Computed values

Within DFT (r2SCAN), orthorhombic Ba<sub>4</sub>Au<sub>3</sub>In in Pmm2, no. 25 is found to have a C<sub>44</sub> of 14.0 GPa, a C<sub>55</sub> of 10.5 GPa and a C<sub>66</sub> of 13.9 GPa.
Within r2SCAN+rVV10, triclinic In<sub>2</sub>TaF<sub>8</sub> in P-1, no. 2 is found to have a C<sub>44</sub> of 16.4 GPa, a C<sub>55</sub> of 5.1 GPa, a C<sub>66</sub> of 4.9 GPa, a C<sub>14</sub> of -1.8 GPa, a C<sub>15</sub> of 6.0 GPa and a C<sub>16</sub> of 2.3 GPa.
Within DFT (r2SCAN), orthorhombic Nb<sub>6</sub>Mn<sub>5</sub>Fe in Immm, no. 71 is found to have a C<sub>44</sub> of 73.4 GPa, a C<sub>55</sub> of 135 GPa and a C<sub>66</sub> of 72.5 GPa.
triclinic Mn<sub>2</sub>Fe<sub>3</sub>Cr(PO<sub>4</sub>)<sub>6</sub> in P1, no. 1 was studied in r2SCAN+U, where its C<sub>24</sub> equals -10.4 GPa, its C<sub>25</sub> equals -1.9 GPa, its C<sub>26</sub> equals 26.6 GPa, its C<sub>34</sub> equals -11.3 GPa, its C<sub>35</sub> equals 14.6 GPa and its C<sub>36</sub> equals 10.7 GPa.
Within r2SCAN+rVV10, triclinic C<sub>15</sub>H<sub>19</sub>ClO<sub>3</sub> in P-1, no. 2 is found to have a C<sub>44</sub> of 5.4 GPa, a C<sub>55</sub> of 4.2 GPa, a C<sub>66</sub> of 6.3 GPa, a C<sub>14</sub> of -0.4 GPa, a C<sub>15</sub> of -0.1 GPa and a C<sub>16</sub> of 0.5 GPa.
orthorhombic ordered LaGa<sub>0.5</sub>Al<sub>1.5</sub> in Pmm2, no. 25 was studied in DFT (r2SCAN), where its C<sub>11</sub> equals 153 GPa, its C<sub>12</sub> equals 34.4 GPa, its C<sub>13</sub> equals 38.6 GPa, its C<sub>22</sub> equals 91.3 GPa, its C<sub>23</sub> equals 34.1 GPa and its C<sub>33</sub> equals 155 GPa.
tetragonal MgAgZnAl<sub>2</sub> in I4mm, no. 107 was studied in DFT (r2SCAN) (remark: elastically unstable), where its C<sub>11</sub> equals 51.6 GPa, its C<sub>12</sub> equals 108 GPa, its C<sub>13</sub> equals 53.7 GPa, its C<sub>33</sub> equals 139 GPa, its C<sub>44</sub> equals 21.7 GPa and its C<sub>66</sub> equals 34.6 GPa.
Within DFT (r2SCAN), monoclinic Mo<sub>2</sub>CrPd<sub>8</sub> in C2/m, no. 12 is found to have a C<sub>44</sub> of 110 GPa, a C<sub>55</sub> of 61.3 GPa, a C<sub>66</sub> of 110 GPa, a C<sub>15</sub> of -16.0 GPa, a C<sub>25</sub> of -2.9 GPa and a C<sub>35</sub> of 16.7 GPa.
SrPd6As2 in P4/mmm was studied in DFT (r2SCAN), where its C<sub>11</sub> equals 147 GPa, its C<sub>12</sub> equals 12.7 GPa, its C<sub>13</sub> equals 76.2 GPa, its C<sub>33</sub> equals 91.6 GPa, its C<sub>44</sub> equals 46.5 GPa and its C<sub>66</sub> equals 5.1 GPa.
BaPtAgSn2 in P4/nmm was studied in DFT (r2SCAN), where its C<sub>11</sub> equals 124 GPa, its C<sub>12</sub> equals 31.2 GPa, its C<sub>13</sub> equals 59.1 GPa, its C<sub>33</sub> equals 109 GPa, its C<sub>44</sub> equals 28.1 GPa and its C<sub>66</sub> equals 22.7 GPa.
monoclinic Y<sub>2</sub>PdCu in P2<sub>1</sub>/m, no. 11 was studied in DFT (r2SCAN), where its C<sub>44</sub> equals 32.9 GPa, its C<sub>55</sub> equals 23.2 GPa, its C<sub>66</sub> equals 34.2 GPa, its C<sub>15</sub> equals 0.8 GPa, its C<sub>25</sub> equals 1.4 GPa and its C<sub>35</sub> equals 4.7 GPa.
Within DFT (r2SCAN), orthorhombic Ti<sub>3</sub>Cu<sub>4</sub>Ga<sub>4</sub> in Immm, no. 71 is found to have a C<sub>44</sub> of 77.1 GPa, a C<sub>55</sub> of 81.1 GPa and a C<sub>66</sub> of 82.2 GPa.
orthorhombic Mg<sub>2</sub>InSn<sub>3</sub> in Cmmm, no. 65 was studied in DFT (r2SCAN), where its C<sub>11</sub> equals 70.5 GPa, its C<sub>12</sub> equals 45.0 GPa, its C<sub>13</sub> equals 42.2 GPa, its C<sub>22</sub> equals 57.8 GPa, its C<sub>23</sub> equals 34.8 GPa and its C<sub>33</sub> equals 74.1 GPa.
orthorhombic LaAg<sub>2</sub>Al<sub>10</sub> in Fmmm, no. 69 was studied in DFT (r2SCAN), where its C<sub>11</sub> equals 142 GPa, its C<sub>12</sub> equals 57.6 GPa, its C<sub>13</sub> equals 60.8 GPa, its C<sub>22</sub> equals 157 GPa, its C<sub>23</sub> equals 63.6 GPa and its C<sub>33</sub> equals 116 GPa.
rhombohedral Sc<sub>8</sub>CS<sub>3</sub> in R-3m, no. 166 was studied in DFT (r2SCAN), where its C<sub>11</sub> equals 146 GPa, its C<sub>12</sub> equals 40.0 GPa, its C<sub>13</sub> equals 36.5 GPa, its C<sub>33</sub> equals 133 GPa, its C<sub>44</sub> equals 34.6 GPa and its C<sub>14</sub> equals 7.9 GPa.
Within DFT (r2SCAN), orthorhombic Sr<sub>2</sub>RhPdZn in Imm2, no. 44 is found to have a C<sub>44</sub> of 20.9 GPa, a C<sub>55</sub> of 38.1 GPa and a C<sub>66</sub> of 22.2 GPa.
monoclinic Y<sub>6</sub>SnSb<sub>2</sub>Te<sub>3</sub> in C2/m, no. 12 was studied in r2SCAN+rVV10, where its C<sub>44</sub> equals 67.3 GPa, its C<sub>55</sub> equals 32.2 GPa, its C<sub>66</sub> equals 28.3 GPa, its C<sub>15</sub> equals 18.3 GPa, its C<sub>25</sub> equals -9.2 GPa and its C<sub>35</sub> equals -7.3 GPa.
Within DFT (r2SCAN), orthorhombic ordered Sc<sub>3.5</sub>Ga<sub>1.5</sub>N in Cmmm, no. 65 is found to have a C<sub>11</sub> of 221 GPa, a C<sub>12</sub> of 47.9 GPa, a C<sub>13</sub> of 49.2 GPa, a C<sub>22</sub> of 168 GPa, a C<sub>23</sub> of 51.2 GPa and a C<sub>33</sub> of 242 GPa.
Within r2SCAN+U, monoclinic Na<sub>4</sub>CrSbO<sub>6</sub> in C2, no. 5 is found to have a C<sub>11</sub> of 241 GPa, a C<sub>12</sub> of 68.4 GPa, a C<sub>13</sub> of 36.7 GPa, a C<sub>22</sub> of 242 GPa, a C<sub>23</sub> of 35.9 GPa and a C<sub>33</sub> of 180 GPa.
monoclinic La<sub>4</sub>AsPS<sub>2</sub> in P2/m, no. 10 was studied in r2SCAN+rVV10, where its C<sub>46</sub> equals 23.9 GPa.
Within r2SCAN+U, orthorhombic YCrO<sub>3</sub> (yttrium orthochromite) in Pnma, no. 62 is found to have a C<sub>44</sub> of 93.7 GPa, a C<sub>55</sub> of 122 GPa and a C<sub>66</sub> of 123 GPa.
Within DFT (r2SCAN), orthorhombic Sr<sub>3</sub>Mg<sub>2</sub>Al<sub>9</sub> in Immm, no. 71 is found to have a C<sub>44</sub> of 36.5 GPa, a C<sub>55</sub> of 35.8 GPa and a C<sub>66</sub> of 51.1 GPa.
Within DFT (r2SCAN), tetragonal Sc<sub>2</sub>Rh<sub>2</sub>Au in P4/mbm, no. 127 is found to have a C<sub>11</sub> of 177 GPa, a C<sub>12</sub> of 149 GPa, a C<sub>13</sub> of 119 GPa, a C<sub>33</sub> of 134 GPa, a C<sub>44</sub> of 43.8 GPa and a C<sub>66</sub> of 39.2 GPa.
Within DFT (r2SCAN), MgZn2O3 in P-3m1 is found to have a C<sub>11</sub> of 319 GPa, a C<sub>12</sub> of 122 GPa, a C<sub>13</sub> of 109 GPa, a C<sub>33</sub> of 334 GPa, a C<sub>44</sub> of 72.4 GPa and a C<sub>14</sub> of -25.0 GPa.